DFT results

formula	symmetry	method	remark	formation enthalpy [eV atom⁻¹]
ordered NaAlAs0.75P0.25	P1	PET-OMAD-S (machine-learned potential)	-	-0.42
BaPRb	F-43m	r2SCAN	-	-0.79
Pb2GeCdTe4	Cmmm	PET-OMat-S (machine-learned potential)	-	-0.25
RhPd7	Fm-3m	HSE06	doubtful: it includes the strain energy of another functional's geometry	0.04
LaTiAl2O6	P4/mmm	r2SCAN	-	-3.14
S2Se4WZr2	P3m1	rev-vdW-DF2	-	-0.99
H2SnSr3	Cmcm	PBEsol+D3(BJ)	doubtful: it includes the strain energy of another functional's geometry	-0.66
In7Ti	Fm-3m	r2SCAN+D3(BJ)-ATM	-	0.03
Bi2LiNbO6	P21/c	PBEsol	-	-1.91
O3RhSr	P63/mmc	MS-B86bl	doubtful: it includes the strain energy of another functional's geometry	-1.53
CaAsF	Cmcm	SevenNet-l3i5 (machine-learned potential)	doubtful: it relaxed to a cell whose proportions differ from the given one's by over 8%	-2.26
CrGeV6	Pm-3	LDA	doubtful: it includes the strain energy of another functional's geometry	-0.20
GaSiZr4	I422	r2SCAN	-	-0.69
Ga2Hf7O6	C2/m	HSE06	doubtful: it includes the strain energy of another functional's geometry	-2.24
Pt2RuSi3Ti3	P3m1	r2SCAN	-	-0.54
Co4Ti3	I4/mmm	SevenNet-l3i5 (machine-learned potential)	doubtful: it relaxed to a cell whose proportions differ from the given one's by over 8%	-0.28